First-principles data

With r²SCAN, we obtain for a Sn$_\text{Mo}$ center in molybdenum phosphide (MoP) [P$\bar{6}$m2, no. 187] a QTAIM atomic charge q(Sn) of 0.95 e, a μ(Sn) of 0 μ_B, a V$_{rel}$ of 11.1 Å^3, a shortest Sn-P interatomic distance of 2.61 Å and a shortest Sn-Mo interatomic distance of 3.20 Å.
Calculations on an interstitial tin impurity in amorphous hydrogenated carbon (a-C:H, 36% H) (total charge 0, sample mean over the set of cells) with r²SCAN (remark: the glass is a bond-switching model) yield a Bader charge on the tin (Sn) atom at the migration transition state of 0.35 e, a net spin moment at the migration saddle point of 0.0 μ_B, a distance from Sn to its nearest atom at the transition state of migration of 2.05 Å and an E$_{strain}$(TS) of the amorphous host, migration of 1.01 eV.
Calculations on vacancy-mediated migration of tin in rhodium aluminide (RhAl) [Pm$\bar{3}$m, no. 221] (Sn substituting for Rh together with an Rh vacancy as the initial state, whose lowest-energy solute-vacancy complex places Sn on an Al site) with r²SCAN yield a QTAIM charge of Sn in the ground-state configuration of 0.26 e, a m_Sn, lowest-energy state of 0 μ_B, a ground-state relaxation volume of 6.6 Å^3, a d$_{min}$(Sn-Rh) in the lowest-energy configuration of 2.59 Å and a d$_{min}$(Sn-Al) in the lowest-energy configuration of 2.75 Å.
With r²SCAN, we obtain for an excess Sn atom in non-crystalline Cu$_{50}$Zr$_{50}$ (largest interstitial voids as initial sites, relaxed, arithmetic mean over sites) (remark: a learned potential made the glass) a Sn Bader charge at the local minimum of -1.06 e, a Bader volume of Sn at rest of 25.7 Å^3, a local magnetic moment of Sn in the relaxed position of 0 μ_B and a separation of the tin atom from its closest neighbor in the relaxed state of 2.64 Å.